{"formula": "CaZnPb(112̄0) slab", "sg": "P6₃mc", "case": "11.8 Å slab", "xc": "r2SCAN-L", "remark": "doubtful: it includes the strain energy of another functional's geometry", "E_surf [J m⁻²]": 0.7}
{"formula": "WMo(111) slab", "sg": "Fd3̄m", "case": "7.3 Å slab", "xc": "HSE", "remark": "doubtful: it includes the strain energy of another functional's geometry", "E_surf [J m⁻²]": 4.0}
{"formula": "Ta₂Nb₃VN₆", "sg": "P6̄m2", "case": "Sn replacing Nb (Sn_Nb) (site 2 of 2), 1 of 12 replaced", "xc": "GGA-PBEsol", "substitutional energy [eV]": 5.5}
{"formula": "K₂TeSe₃", "sg": "P2₁/c", "case": "As replacing Se (AsSe) (site 3 of 3), 1 of 12 replaced", "xc": "GGA-PBEsol", "substitutional energy [eV]": 0.6}
{"formula": "Ti₄RhCo", "sg": "P4/mmm", "xc": "GGA-PBEsol", "compression modulus [GPa]": 168}
{"formula": "CoS2O6F2", "sg": "P-3", "case": "sheet, 1 layer", "xc": "PBEsol+DMFT", "largest local d moment surviving at long times in the paramagnet [Bohr magnetons]": 2.876, "max. instantaneous d moment [Bohr magnetons]": 2.899}
{"formula": "W₆Co₃NiAl₆", "sg": "P6̄", "xc": "r²SCAN", "formation energy from the elements [eV per atom]": 0.1}
{"formula": "NbRh", "sg": "P2/m", "case": "Ti replacing Nb (TiNb) (site 1 of 2), 1 of 12 replaced", "xc": "r²SCAN", "mean distance between the dopant and its 12 nearest neighbours [Å]": 2.792, "lattice volume change on a per-atom basis [%]": 0.143}